Computed values

an optimally tuned hybrid with spin-orbit coupling gives GaAl2Te3 (space group C2/m, no. 12) a theoretical band gap of 2.50 eV. RPBE predicts that a (110)-oriented surface of B2 ZrCo (space group Pm-3m, no. 221) (remark: on (110), C next to Zr, H to Co and Zr) has a barrier to splitting gaseous CH4 in RPBE of 0.861 eV and a transition-state energy for splitting CH4 in RPBE of 0.86 eV. r²SCAN predicts that Pd5GaAs (space group P4/mmm, no. 123) has a bulk modulus of 169 GPa. r²SCAN predicts that Fe2Ni (space group Cmcm, no. 63) has a density of 8.15 g/cm³, an energy above competing phases of 37 meV/atom, a cohesive energy of 4.70 eV/atom and a states at Fermi level of 0.41 per eV per atom. HSEsol predicts that Rb24HgCd7I40 (space group I-4m2, no. 119) has a net magnetic moment of 0.00 μB/atom. r²SCAN predicts that Ta3Cr8Al (space group P3m1, no. 156) has a volume of 13.4 Å³/atom. HSE gives SrSbSe2F (space group P4/nmm, no. 129) a theoretical least direct gap of 0.16 eV and a theoretical band gap with spin-orbit coupling of 0.00 eV. r²SCAN predicts that Ba3Pd2Zn3 (space group Cmcm, no. 63) has a bulk modulus of 35 GPa. HSE gives Pb3TiO6 (space group Cmc21, no. 36) a theoretical band gap of 1.96 eV. r²SCAN gives Ni5Pd7 (space group C2/m) a density of 10.72 g/cm³, an energy above competing phases of 32 meV/atom, a cohesive energy of 4.32 eV/atom and a states at Fermi level of 0.79 per eV per atom. r²SCAN+D4 predicts that SbAsSe3 (space group Pnma) has a theoretical band gap of a free layer of 1.03 eV. r²SCAN+rVV10 gives ordered BiTe0.5S2.5 (space group Cmcm, no. 63) a step in the vacuum level across a free layer of 0.00 eV. HSE gives Mg2ZnTe3 (space group Cc, no. 9) a theoretical least direct gap of 2.92 eV and a theoretical band gap with spin-orbit coupling of 2.63 eV. HSE gives La5AgTe4 (space group C2/m, no. 12) a theoretical band gap of 0.00 eV. the study of doping limits (r²SCAN+rVV10, against HSE06's band edges) gives Mg3In2Se6 (space group R3, no. 146) a n-type doping limit below the conduction-band bottom of 0.08 eV and a p-type doping limit above the valence-band top of 0.97 eV. DD-RSH-CAM with spin-orbit coupling gives Sr3(AsO4)2 (space group R-3m, no. 166) a theoretical band gap of 8.23 eV.